Simulation summary

| formula | space group | system | theory | remark | result |
|---|---|---|---|---|---|
| In3Hf2Mg | No. 65 | (100) facet, d_slab = 4.2 Å | BEEF-vdW | - | near-Fermi-level density of states (DOS, window half-width ≈ 0.2 eV) 1.037 states/eV per atom |
| HgAg2GeTe4 | No. 121 | (100) facet, d_slab = 15.8 Å | DFT-r2SCAN | - | electron affinity χ 4.93 eV |
| Au2ScYGe2 | No. 156 | Ag(Au) defect (7-fold site), substitution level 1/8 | DFT-r2SCAN | doubtful: the average over energy may be far from the value at the Fermi level itself, and can even change the other way | near-Fermi-level density of states (DOS, window half-width ≈ 0.4 eV) 0.374 states/eV per atom |
| Zn2Rh3Ba | No. 191 | - | DFT-PBEsol | - | second-order elastic constant C33 223.8 GPa; second-order elastic constant C44 57.10 GPa; isotropic Poisson ratio (VRH) 0.320; polycrystalline longitudinal sound velocity 4.610 km s⁻¹; polycrystalline transverse sound velocity 2.372 km s⁻¹; Debye characteristic temperature from elastic data 304.0 K |
| CoLa2Ba | No. 164 | (10-10) facet, d_slab = 10.5 Å | DFT-PBEsol | - | near-Fermi-level density of states (DOS, window half-width ≈ 0.2 eV) 1.151 states/eV per atom |
| Pd9Nb2Sb | No. 123 | C(i)⁰ defect, supercell size: 24 atoms, reference: pure elements | DFT-HSE06 | doubtful: it includes the strain energy of another functional's geometry | defect formation enthalpy ΔH_f 1.59 eV |
| Ir2Co2NiAl5 | P2/m | (110) surface, 10.6 Å film | DFT-r2SCAN | - | WF 4.43 eV |
| chalcopyrite CuAlS2 | I-42d | Ge substituting for Al, 1 in 8 | SCAN | doubtful: it includes the strain energy of another functional's geometry | substitution energy 3.30 eV |